DFT results

* In in Fm$\bar{3}$m: DFT (LDA) density of states within about 0.2 eV of the Fermi energy 0.423 states/eV per atom, mean Fermi speed 15.10 10⁵ m/s
* W$_{3}$SiGe$_{5}$ in Fmm2, (010) face, 7.1 Å thick layer: DFT-PBE density of states within about 0.2 eV of the Fermi energy 0.661 states/eV per atom
* Ti$_{2}$Ga in P6$_{3}$/mmc, (11$\bar{2}$0) face, 9.0 Å thick layer: LDA (VWN) density of states within about 0.2 eV of the Fermi energy 1.377 states/eV per atom
* MnFeAl$_{2}$Sn$_{2}$ in P$\bar{4}$m2: DFT-PBEsol density of states within about 0.2 eV of the Fermi energy 0.741 states/eV per atom, spin polarisation in the vicinity of the Fermi level -56.31 %, maximum site-projected spin moment 2.041 Bohr magnetons
* Ru$_{2}$Rh in C2/c, (001) face, 10.6 Å thick layer: DFT-PBEsol density of states within about 0.2 eV of the Fermi energy 1.199 states/eV per atom
* TaSi$_{2}$, (0001) surface slab, thickness ≈ 11 Å: DFT-PBE density of states within about 0.2 eV of the Fermi energy 0.734 states/eV per atom
* PtNiGeSi in Pmn2$_{1}$: DFT-PBE density of states within about 0.2 eV of the Fermi energy 0.290 states/eV per atom
* ZrTiN$_{2}$ in R$\bar{3}$m, (10$\bar{1}$0) face, 4.5 Å thick layer: DFT-PBE density of states within about 0.2 eV of the Fermi energy 0.495 states/eV per atom